BaCu2F8 (I-4, tetragonal) was studied in DFT (r2SCAN), where its n-type DOS effective mass equals 21 mₑ, its effective density of states at the conduction band edge at 300 K equals 2.3e+21 per cm³, its gap to the next-higher conduction band equals 0.00 eV, its m_h* (DOS) equals 29 mₑ, its effective density of states in the valence band at 300 K equals 3.9e+21 per cm³ and its E(VB) − E(VB−1) equals 0.00 eV.
KHoZnSe3 (Cmcm, orthorhombic) was studied in r²SCAN+rVV10, where its n-type DOS effective mass equals 0.72 mₑ, its effective density of states at the conduction band edge at 300 K equals 1.5e+19 per cm³, its gap to the next-higher conduction band equals 0.32 eV, its effective mass (holes) equals 0.62 mₑ, its m_h* (DOS) equals 1.1 mₑ and its effective density of states in the valence band at 300 K equals 2.8e+19 per cm³.